Simulation summary

At the r2SCAN level, LiSc4Zn5 (C2/m) shows a volume of 17.9 Å³ per atom.
According to r2SCAN, CaGd3Tb4N8 (Cmmm) (remark: 4f moments left out) has a net magnetic moment of 1.25 μB per atom.